Calculated properties

Calculations on the elementary step CpAl(N(CH$_{3}$)$_{2}$)2* → CpAl(N(CH$_{3}$)$_{2}$)* + N(CH$_{3}$)$_{2}$* over CoAl(110) with mixed Al/Co termination with rev-vdW-DF2 yield a d(Al–N) at the transition state for the bond being cleaved of 2.39 Å, an abs(ν$_{imag}$) at the TS, rigid slab of 199 cm^-1, a q$_{Bader}$(ads) at the TS of -0.94 e and a ZPE correction to the forward barrier of -0.06 eV. With rev-vdW-DF2, we obtain for the breakdown of adsorbed Al(N(CH$_{3}$)$_{2}$)2F into surface-bound Al(N(CH$_{3}$)$_{2}$)F and N(CH$_{3}$)$_{2}$ fragments on the aluminum-terminated (110) face of Al$_{3}$Ti a d(Al–N) at the transition state for the bond being cleaved of 2.76 Å, an abs(ν$_{imag}$) at the TS, rigid slab of 173 cm^-1, a q$_{Bader}$(ads) at the TS of -1.34 e and a ZPE correction to the forward barrier of -0.03 eV. Calculations on Al(N(CH$_{3}$)$_{3}$)* → Al* + N(CH$_{3}$)$_{3}$* on the Cu(111) surface with rev-vdW-DF2 yield a d(Al–N) at the transition state for the bond being cleaved of 3.37 Å, an abs(ν$_{imag}$) at the TS, rigid slab of 55 cm^-1, a q$_{Bader}$(ads) at the TS of 0.81 e and a ZPE correction to the forward barrier of -0.07 eV. With rev-vdW-DF2, we obtain for the reaction Al(N(CH3)3)* → Al* + N(CH3)3* on Al-terminated θ-CuAl2(001) a d(Al–N) at the transition state for the bond being cleaved of 3.31 Å, an abs(ν$_{imag}$) at the TS, rigid slab of 41 cm^-1, a q$_{Bader}$(ads) at the TS of 0.10 e and a ZPE correction to the forward barrier of -0.06 eV. Calculations on the reaction Al(N(CH3)2)(iPr-amd)* → Al(N(CH3)2)* + iPr-amd* on Al/Ni-terminated NiAl(110) (iPr-amd: N,N'-diisopropylacetamidinate) with rev-vdW-DF2 (remark: the saddle has no imaginary mode on a rigid slab; DFT didn't follow the whole path) yield a d(Al–N) at the transition state for the bond being cleaved of 3.59 Å, a q$_{Bader}$(ads) at the TS of -0.21 e and a ZPE correction to the forward barrier of -0.07 eV. Calculations on Me-amd loss from adsorbed Al(Me-amd)I2, giving AlI$_{2}$* + Me-amd*, on Al/Sc-terminated Al$_{3}$Sc(111) (Me-amd: N,N'-dimethylacetamidinate) with rev-vdW-DF2 (remark: DFT didn't follow the whole path) yield a d(Al–N) at the transition state for the bond being cleaved of 2.47 Å, an abs(ν$_{imag}$) at the TS, rigid slab of 147 cm^-1, a q$_{Bader}$(ads) at the TS of -1.65 e and a ZPE correction to the forward barrier of -0.01 eV. With rev-vdW-DF2, we obtain for the reaction Al(N(CH3)2)Cl2* → AlCl2* + N(CH3)2* on Al-terminated γ-TiAl(110) a d(Al–N) at the transition state for the bond being cleaved of 3.23 Å, an abs(ν$_{imag}$) at the TS, rigid slab of 88 cm^-1, a q$_{Bader}$(ads) at the TS of -1.50 e and a ZPE correction to the forward barrier of -0.05 eV.